Computed values

When the band of the Si-N stretch of NH2 bonded to Si (mixed with the motion of the slab's own bonds; 2 modes per cell) at the reacting site after the step N-H* + MoCl5 → N-MoCl4* + HCl on NH$_2$/NH-terminated β-Si$_3$N$_4$(0001) (6.0 NH$_2$ nm⁻², 6.0 NH nm⁻²) (1.5 nm² cell) is calculated with r2SCAN+rVV10 (remark: such values missed their lab check in r2SCAN+rVV10; the product may have lower forms), the lower end of the band's harmonic frequency range is 856 cm⁻¹ and the highest harmonic normal-mode frequency within the band is 876 cm⁻¹.
When the band of the symmetric C-H stretch of CH3 bonded to Si (3 modes per cell) at the reacting site after the step O-H* + SiMe3(NMe2) → O-SiMe3* + HNMe2 on OH/H-terminated Si(100)-(2×1) (one of each per dimer, all OH on the same side of the dimer row) (1.2 nm² cell) is calculated with r2SCAN+rVV10 (remark: the product may have lower forms), the lower end of the band's harmonic frequency range is 3008 cm⁻¹ and the highest harmonic normal-mode frequency within the band is 3015 cm⁻¹.
We ran r2SCAN+rVV10 on the band of the rock of NH2 bonded to Si (mixed with the motion of the slab's own bonds; 3 modes per cell) at the reacting site before the step N-H* + Hf(NEtMe)4 → N-Hf(NEtMe)3* + HNEtMe on α-cristobalite SiO2(101) with 4.9 NH2 per nm² (1.6 nm² cell) (remark: such values missed their lab check in r2SCAN+rVV10; one of several forms of this termination) and found that its lower end of the band's harmonic frequency range is 914 cm⁻¹ and its highest harmonic normal-mode frequency within the band is 920 cm⁻¹.
When the band of the Al-O stretch of OH bonded to Al (mixed with the motion of the slab's own bonds; 7 modes per cell) on hydroxylated α-Al$_2$O$_3$(0001) surface with 5.1 terminal and 5.1 bridging OH groups per nm² (1.4 nm² cell) is calculated with r2SCAN+rVV10 (remark: such values missed their lab check in r2SCAN+rVV10), the lower end of the band's harmonic frequency range is 853 cm⁻¹ and the highest harmonic normal-mode frequency within the band is 877 cm⁻¹.
When the band of the rock of NH2 bonded to Al (mixed with the Al-N stretch of NH2 bonded to Al; 4 modes per cell) at the reacting site before the step N-H* + Hf(NMe2)4 → N-Hf(NMe2)3* + HNMe2 on AlN(10-10), with one NH2 on each top Al and one H on each top N (0.9 nm² cell) is calculated with r2SCAN+rVV10 (remark: less sure, as it couples to atoms that were held), the lower end of the band's harmonic frequency range is 724 cm⁻¹, the highest harmonic normal-mode frequency within the band is 754 cm⁻¹, the harmonic vibrational wavenumber for light polarised along the surface normal is 735 cm⁻¹ and the harmonic frequency ω as probed by a surface-parallel IR field is 725 cm⁻¹.